Simulation summary

compound; system; theory; remark; segregation energy of the defect from the NiSi2 lattice interior (negative = trapped at the boundary) [eV]
diffusion of the Ni vacancy along the Σ3 (111)[1-10] symmetric tilt grain boundary in fluorite NiSi2; -; DFT-PBEsol; not checked against measurements; -0.09
diffusion of the Si self-interstitial along the coincidence interface of Si-terminated NiSi2(111) with Si-terminated 3C-SiC(111); surface cell ratio 9:13, misorientation 13.9°, ε1 = 2.9% and ε2 = 2.9% in SiC; RPBE; "the same calculation in r2SCAN missed its lab check; an idealized interface; the defect's lowest form includes an antisite, and might come apart"; -2.45